Calculated properties

| formula | space group | system | functional | remark | result |
|---|---|---|---|---|---|
| B20 CoGe | P213 | - | DFT-r2SCAN | the magnetic order is undecided | net magnetic moment μ 0.00 Bohr magnetons per atom |
| CaSm2FeS5 | I4/mcm | (102) surface | DFT-r2SCAN | - | surface energy σ 0.48 J/m² |
| CrBe15Si16As32 | I-4 | - | DFT-r2SCAN | - | calculated electronic band gap 0.18 eV |
| Al2S3 | Cc | - | DFT-r2SCAN | - | average volume per atom 21.7 Å3/atom |